First-principles data

- intermetallic Ag12Au6Al (R-3, no. 148): r2SCAN Bader partial charge averaged over Ag sites 0.10 e, Bader partial charge averaged over Au sites -0.49 e, Bader partial charge averaged over Al sites 1.70 e
- sodium plutonium cadmium antimonide Na2PuCdSb2 (Pmc21, no. 26): r2SCAN+rVV10 μ_Pu 5.41 Bohr magnetons
- zinc nickel manganese telluride ZnNiMnTe3 (P21/m, no. 11): r2SCAN+rVV10 ρλ along the worst axis 94.2 ×10⁻¹⁶ Ω m², transport spin polarisation 29 %
- intermetallic Sr3Ir2Zn4 (C2/m, no. 12): r2SCAN atomic volume 23 Å3/atom
- intermetallic Sr3Pd2Cu4 (C2/m, no. 12): r2SCAN colour parameter L* 74, CIE 1976 a* coordinate 0.00, CIE b* 0.00, CIELAB chroma C* 0.00
- cesium sodium cerium telluride Cs3NaCe3Te8 (R-3m, no. 166): r2SCAN+rVV10 modulus of the sodium nuclear quadrupole coupling e²Qq/h 0.434 MHz, highest pure quadrupole resonance frequency of sodium 0.217 MHz
- rubidium calcium cerium oxide Rb2CaCeO4 (P2/m, no. 10): r2SCAN Pugh's ratio B/G 1.82, longitudinal speed of sound 5.17 km s⁻¹, shear wave velocity 2.91 km s⁻¹, vm 3.24 km s⁻¹, Debye temp. 371 K, theoretical minimum κL 0.90 W/(m K)
- Ni6CuAl3 (P21/m): r2SCAN average volume of nickel atoms by Bader partitioning 14.1 Å³, average volume of copper atoms by Bader partitioning 11.4 Å³, average volume of aluminum atoms by Bader partitioning 5.5 Å³
- lanthanum aluminum tungsten oxide LaAlWO6 (P312, no. 149): r2SCAN shifted to the HSE06 gap n(0) 2.03, ε∞ 4.14, 589 nm refractive index 2.08, birefringence Δn at long wavelengths 0.010, double refraction for 589 nm light 0.008, Abbe number 29
- intermetallic FePt4 (I4/m, no. 87): r2SCAN Vzz(Fe) 0.34 ×10²¹ V/m², η of the EFG at Fe 0.00
- Mg2Ni3Sn3 (P63/mcm): r2SCAN atomic volume 17 Å3/atom
- Sr2NiWO6 (C2/m): r2SCAN+U antiferromagnetic-to-paramagnetic transition temperature 36 K, mean-field ordering temperature 48 K, Curie–Weiss θ -52 K, width of the magnon spectrum 13 meV, spin-wave velocity along the fastest direction 9.1 km s⁻¹ [experiment: Sr2NiWO6 (I4/m): Néel temperature 54 K (bulk material); Sr2NiWO6 (double perovskite, I4/m): Curie-Weiss temperature -175 K]